First-principles data

compound & symmetry & system & method & remark & core-level P 2p binding-energy shift (relative to P on Te's site at charge -1) [eV] \\
\hline
zinc-blende CdTe & F-43m & P on Te's site next to interstitial H, charge 0, atom: P with 1 H at 1.43 Å and 3 Cd at 2.54 Å, part of the defect & HSE06 ΔSCF on r2SCAN geometries & such values missed their lab check, which had only other elements & 1.10 \\